Calculated properties

| crystal | space group | method | net moment [μB/atom] |
|---|---|---|---|
| Hf$_2$N$_2$Te | C2/c | hybrid DFT (HSE06) | 0.00 |
| ordered Sb$_2$Te$_{0.5}$Se$_{2.5}$ | Pmn2$_1$ | r²SCAN+rVV10 | 0.00 |